First-principles data

[HSE06] GaCu4Sc (Cmmm): calculated band gap Eg = 0.00 eV
[PBEsol] TiCuPt (P63/mmc): ΔHf = -0.56 eV per atom
[r2SCAN] NbFr2SeCl5 (I4mm), +3% uniaxial strain along [001]: volume per atom = 34.1 Å³/atom
[rMS-RPBEl] LuNbO4 (lutetium orthoniobate) (Cmc2_1): ΔHf = -2.88 eV per atom
[r2SCAN] In2Zn2Lu3Y (I4mm): electronic DOS in a window of about ±0.4 eV centered on the Fermi energy = 0.546 states/eV per atom, highest Γ-point phonon frequency of the simulation cell = 174.8 1/cm, energy of mixing ΔE_mix (reference states: Y2ZnIn and Lu2ZnIn, both in space group P4/mmm) = 1.303 meV/atom
[SevenNet-0 (machine-learned potential)] SnCa2F8 (C2/m), on the lattice of Sr2SnF8: lowest Γ-point phonon frequency excluding acoustic modes (imaginary reported as negative) = 78.79 1/cm
[PBEsol] 2H-elemental silicon: lowest Γ-point phonon frequency excluding acoustic modes (imaginary reported as negative) = 93.43 1/cm, isotropic average of the lattice thermal conductivity tensor at room temperature = 101.6 W/(m·K), 300 K lattice thermal conductivity (LTC) transverse to the c axis = 105.6 W/(m·K), lattice thermal conductivity κL along c at room temperature = 93.50 W/(m·K), mean κ_lat of the monoisotopic crystal at room temperature = 106.3 W/(m·K); vs experimental value: Si (Fd-3m): thermal conductivity = 157 W/(m K) (intrinsic, pure), thermal conductivity = 150 W/(m K) (bulk); Si (diamond, Fd-3m): thermal conductivity = 1.5 W/(cm K)
[PET-OMat-S (machine-learned potential)] Ni3Al (trinickel aluminide) (Fm-3m): volume per atom = 11.3 Å³/atom
[HSE06] Co2LuGe2 (I4/mmm), -3% uniaxial strain along [001]: calculated band gap Eg = 0.00 eV
[PBEsol] CsC2O2 (C2/m), -1.2% uniaxial strain along [010]: lowest Γ-point phonon frequency excluding acoustic modes (imaginary reported as negative) = 53.12 1/cm, average high-frequency dielectric constant = 2.777, n_avg (long-wavelength limit, mean over directions) = 1.666
[RPA@r2SCAN] Rh2CuSi (Fm-3m): ΔHf = -0.54 eV per atom
[PBEsol] Ru3As7P5 (P1), +1% uniaxial strain along [010] (remark: without LO-TO splitting): ω_max(Γ) = 422 1/cm
[PET-OMAD-S (machine-learned potential)] ScHfRhZn (P4mm): lowest Γ-point phonon frequency excluding acoustic modes (imaginary reported as negative) = 111.8 1/cm
[HSE06] Mg2GeZnO4 (Pmm2): calculated Eg (direct) = 3.284 eV, direction-averaged hole mass mh (harmonic mean) = 0.773 mₑ
[HSE06] K2NiF4-type rubidium tetrachlorocadmate: calculated Eg (direct) = 5.001 eV
[PBEsol] Sn2Sr (P-3m1): B0 = 38 GPa
[MACE-MPA-0+D3(BJ) (machine-learned potential)] RhClBr2 (C2/m): volume per atom = 25.1 Å³/atom
[LDA] SnRhHfLi (F-43m) (remark: doubtful): direction-averaged hole mass mh (harmonic mean) = 0.656 mₑ
[HSE06] Hg8Ca3Sr (Cm) (remark: doubtful): calculated band gap Eg = 0.00 eV
[PBEsol] NiCoAu10 (I4/mmm) (remark: not the ground state): net spin moment = 0.17 μB per atom
[HSE06] RhNbTa2 (P4/mmm): calculated band gap Eg = 0.00 eV
[PBEsol] Mo3Ir (Pm-3n): B0 = 307 GPa
[PBEsol+DMFT] VMgO3 (Cmcm), -1% uniaxial strain along [001]: maximum dynamically screened moment of a d shell in the paramagnetic state = 1.011 μB, maximum equal-time d-shell moment = 1.585 μB
[PET-MAD-S 1.6 (machine-learned potential)] Zn3MgSe2Te2 (P3m1): ΔHf = -0.80 eV per atom
[HSE06] Zn2Cd2SSe3 (Amm2): lowest Γ-point phonon frequency excluding acoustic modes (imaginary reported as negative) = 40.97 1/cm
[RPA@r2SCAN] W2Ti (I4/mmm): ΔHf = 0.01 eV per atom
[PBEsol] CaInLiS3 (C2/m) (remark: without LO-TO splitting): ω_max(Γ) = 427 1/cm
[PBEsol] Pt2LaSrGe6 (Amm2) (remark: without LO-TO splitting): ω_max(Γ) = 255 1/cm
[r2SCAN] TiHfSi4 (C2/m): ΔHf = -0.30 eV per atom
[r2SCAN] GaCdSc (P-6m2): basal-plane ρλ = 13.92 10⁻¹⁶ Ω m², ρλ figure of merit for c-axis transport = 10.39 10⁻¹⁶ Ω m²
[PBEsol] AlNbO4 (aluminum orthoniobate) (Pnc2): ΔHf = -2.86 eV per atom
[PET-OMAD-S (machine-learned potential)] ScZrBi (I4/mmm): Voigt–Reuss–Hill shear modulus = 35.49 GPa, polycrystalline Young's modulus (Hill) = 92.51 GPa, c11 = 108.7 GPa, c12 = 68.95 GPa, c13 = 49.70 GPa, c33 = 153.7 GPa